r2SCAN+U predicts that Li$_{11}$V$_2$O$_4$F$_9$ in No. 166 has an E$_f$ of -2.96 eV per atom.
r2SCAN meta-GGA predicts that Cs$_2$PbF$_6$ in No. 225 has an E$_f$ of -2.63 eV per atom.
r2SCAN+rVV10 predicts that TlBiS2 in P63/mmc has an E$_f$ of -0.50 eV per atom.
r2SCAN meta-GGA gives Zr2AlB2 in P-6m2 an E$_f$ of -0.78 eV per atom.
r2SCAN meta-GGA predicts that CsLa(CN$_2$)$_2$ in No. 5 has an E$_f$ of -0.80 eV per atom.
r2SCAN meta-GGA gives AlRhV$_2$O$_8$ in No. 8 an E$_f$ of -2.31 eV per atom.
r2SCAN+rVV10 gives Li$_2$Hg$_2$Te$_3$ in No. 119 an E$_f$ of -0.53 eV per atom.
r2SCAN+rVV10 gives K3PdCl5 in Pnma an E$_f$ of -1.78 eV per atom.
r2SCAN meta-GGA predicts that YPdAl in Pnma has an E$_f$ of -0.92 eV per atom.
r2SCAN meta-GGA gives Na$_3$BaYbN in No. 156 an E$_f$ of -0.38 eV per atom.
r2SCAN+D4 predicts that GaONCl$_4$ in No. 1 has an E$_f$ of -0.83 eV per atom.
Measurements on BaCO3 (witherite, Pnma) find a formation enthalpy of -284.2 kcal/mol (298 K). r2SCAN meta-GGA predicts that monoclinic BaCO3 in P21/m has an E$_f$ of -2.44 eV per atom.
r2SCAN meta-GGA predicts that KScO2 in P63/mmc has an E$_f$ of -3.02 eV per atom.
r2SCAN meta-GGA gives Mo$_2$AlSi$_2$ in No. 139 an E$_f$ of -0.24 eV per atom.
r2SCAN+rVV10 predicts that Al$_2$Br$_3$Cl$_3$ in No. 157 has an E$_f$ of -1.53 eV per atom.
r2SCAN meta-GGA predicts that RbCd$_4$As$_3$ in No. 123 has an E$_f$ of -0.34 eV per atom.